DD-PBE0 run on substitutional chlorine impurity (Cl_O) in an amorphous oxide of In and Ga in the atomic ratio 1:5, O site originally coordinated by two Ga (1.87, 1.89 Å) and one In (2.13 Å), Fermi level at the CBM, referenced to ½Cl₂ and ½O₂ (remark: a learned potential made the glass; not checked against measurements; one site in one model; includes a lasting rearrangement of the glass) finished: E_f (q = +1) = 2.87 eV, E_f (q = -1) = 2.57 eV
PBEsol ΔSCF on r²SCAN+rVV10 geometries run on Al₂O₃ (amorphous, 7.2 surface F per nm²), surface Al atom (bonded to F and 4 O, and to F of the adsorbate; 1.7 Å below the adsorbate-free surface's top heavy atom) beside intact adsorbed HF, 0.90 nm⁻² coverage (remark: its lab check passed, but had no case like this; one small patch, and a learned potential made the glass; the surface is metastable, as it has a lower form; its calibration, in a metal, may not carry over; at best metastable, as a reacted form is lower; a bond of the surface opens) finished: Al 2p3/2 BE (vs. E_vac of the adsorbate-free surface, one-point calibration to experiment) = 81.79 eV
r²SCAN + spin-orbit coupling run on Ni₂YGe₂ (I4/mmm, #139), r2SCAN lattice parameters and atomic positions finished: Sharvin conductance per unit area through the (001) plane = 0.708 ×10¹⁵ S/m², Sharvin conductance per unit area through the (100) plane = 0.619 ×10¹⁵ S/m², Sharvin conductance per unit area through the (110) plane = 0.602 ×10¹⁵ S/m², Sharvin conductance per unit area through the (101) plane = 0.662 ×10¹⁵ S/m², Sharvin conductance per unit area through the (111) plane = 0.629 ×10¹⁵ S/m²
HSE06 run on C_ad on free-standing ML 2H-MoS₂ (remark: the same atoms are lower as another defect; not checked against measurements) finished: binding energy of the free neutral atom to the sheet (positive if bound) = 2.30 eV